First-principles data

Sc2Pt11AuIn2 [I4/mmm] by vdW-DF-cx => electronic density of states near the Fermi level (within about 0.4 eV) 0.539 states/eV per atom
trigonal S7TeVW3 [#156], spins ferromagnetic by rev-vdW-DF2 => electronic density of states near the Fermi level (within about 0.4 eV) 0.204 states/eV per atom, near-E_F spin polarization -21.92 %, largest atomic spin magnetic moment 0.649 μB
trigonal Mo3S6Te2Ti [#156] by LDA => electronic density of states near the Fermi level (within about 0.4 eV) 0.216 states/eV per atom
orthorhombic Ir2Ru3Sc6 [#71] by HSE06 => electronic density of states near the Fermi level (within about 0.4 eV) 0.432 states/eV per atom
trigonal Sn3Ta2Te10 [#164] by HSE06+D3(BJ) => electronic density of states near the Fermi level (within about 0.4 eV) 0.355 states/eV per atom
trigonal Al2C2TaZr3 [#164] by vdW-DF2 => electronic density of states near the Fermi level (within about 0.4 eV) 0.426 states/eV per atom
monoclinic Mo3Se6TaTe2 [#8], +1% uniaxial strain along [100] by r2SCAN => electronic density of states near the Fermi level (within about 0.4 eV) 0.372 states/eV per atom
Ga2AlN2Sb [P63mc] by vdW-DF-cx (remark: doubtful) => electronic density of states near the Fermi level (within about 0.4 eV) 0.195 states/eV per atom
trigonal ordered MoZrS2.5Te1.5 [#156] by rVV10 => electronic density of states near the Fermi level (within about 0.4 eV) 0.451 states/eV per atom, arithmetic mean of the Voigt and Reuss shear moduli 14.78 GPa, VRH Young's modulus 39.70 GPa, elastic modulus C11 93.31 GPa, elastic modulus C12 55.44 GPa, elastic modulus C13 15.07 GPa
cubic CrIn12 [#204] by LDA (remark: not the ground state) => electronic density of states near the Fermi level (within about 0.4 eV) 0.488 states/eV per atom, near-E_F spin polarization -4.48 %, largest atomic spin magnetic moment 3.634 μB
hexagonal MoNb2P5Ta2 [#187], -2.25% uniaxial strain along [11-20], other dimensions held by PBEsol => electronic density of states near the Fermi level (within about 0.4 eV) 0.290 states/eV per atom, E(ε) − E(0) 8.316 meV atom⁻¹, uniaxial stress (+ tensile, − compressive) -7.606 GPa
orthorhombic Co5Pd2 [#71], spins ferromagnetic by PBEsol => electronic density of states near the Fermi level (within about 0.4 eV) 1.064 states/eV per atom, near-E_F spin polarization -62.91 %, largest atomic spin magnetic moment 1.788 μB
tetragonal Au2MoPd9 [#139] by TPSS => electronic density of states near the Fermi level (within about 0.4 eV) 1.010 states/eV per atom
W3ZrS8 [P-6m2], on the lattice of W3VS8 by LDA (VWN) => electronic density of states near the Fermi level (within about 0.4 eV) 0.153 states/eV per atom
tetragonal O6Ru2V [#136], on the lattice of Ta2VO6 by r2SCAN => electronic density of states near the Fermi level (within about 0.4 eV) 0.786 states/eV per atom, arithmetic mean of the Voigt and Reuss shear moduli 85.37 GPa, VRH Young's modulus 206.8 GPa, elastic modulus C11 192.4 GPa, elastic modulus C12 69.48 GPa, elastic modulus C13 86.82 GPa
Lu6Zn4CdSi [Cmmm], on the lattice of Sc6Zn4CdSi by PBEsol => electronic density of states near the Fermi level (within about 0.4 eV) 0.639 states/eV per atom, arithmetic mean of the Voigt and Reuss shear moduli 49.08 GPa, VRH Young's modulus 129.4 GPa, ν_VRH 0.319, v_L (polycrystal) 4.098 km/s, polycrystalline shear wave velocity 2.115 km/s